Computed values

We ran PBEsol ΔSCF on HSE06 geometries on a Si atom (bonded to 1 N at 1.71 Å and 3 Si at 2.30 to 2.39 Å; bonded to the added N; 0.8 Å into the Si from the interface) at a Si dangling bond (backed by three Si, a centre of the Pb family) with added NH2 (charge 0; 0.1 Å into the amorphous SiO2 from the interface) in a stack of structural model 3 of SiO2 on (001)-oriented Si (remark: atoms' shifts narrowly missed their lab check; one small model of the interface; the frozen core made Si's shifts 12% too large in test molecules) and found that its core-level Si 2p binding-energy shift (relative to the same atom without the defect) is 0.24 eV, its initial-state part of the Si 2p shift (relative to the same atom without the defect) is 0.16 eV and its final-state (screening) part of the Si 2p shift (relative to the same atom without the defect) is 0.08 eV.

When gaseous MoF4Cl (name: chlorotetrafluoromolybdenum) is calculated with G0W0@ωB97X-D3(BJ)//ωB97X-D3(BJ) (remark: not checked against measurements), the binding energy of occupied level 1 (counted from the highest, with levels of like energy grouped) is 10.3 eV, the binding energy of occupied level 2 (counted from the highest, with levels of like energy grouped) is 12.8 eV, the binding energy of occupied level 3 (counted from the highest, with levels of like energy grouped) is 13.2 eV, the binding energy of occupied level 4 (counted from the highest, with levels of like energy grouped) is 13.3 eV, the binding energy of occupied level 5 (counted from the highest, with levels of like energy grouped) is 14.5 eV and the binding energy of occupied level 6 (counted from the highest, with levels of like energy grouped) is 14.7 eV.

We ran ωB97X-D3(BJ) on the protonolysis reaction GaH(C2H5)2(g) + H2(g) → GaH2(C2H5)(g) + C2H6(g) and found that its Ga-H distance (new bond in the first product) is 1.57 Å, its Ga-H Mayer bond order (new bond in the first product) is 0.95, its Hirshfeld charge on the Ga in the first product is 0.42 e, its H-C distance (new bond in the second product) is 1.10 Å and its H-C Mayer bond order (new bond in the second product) is 0.98.

When Na at the Al position in corundum (alumina) (charge 0, spin 1, about C1 symmetry, nucleus: O with 4 Al at 1.87 to 2.03 Å, 2.18 Å from the atom with the most spin) is calculated with DD-PBE0 on HSE06 geometries, the isotropic ¹⁷O hyperfine coupling a is -27.9 MHz, the axial ¹⁷O hyperfine coupling b (A∥ = a + 2b) is -22.6 MHz, the quadrupole coupling eQVzz/h of ¹⁷O is -4.78 MHz and the net spin on the atom (in its Voronoi cell) is 0.265 electrons.